Task: estimate the PBEsol result for Cr3W [Fm-3m].
Answer: speed of sound (longitudinal, polycrystalline) 6.355 km/s, v_t (polycrystal) 3.368 km/s and elastic Debye temperature θ_D 484.7 K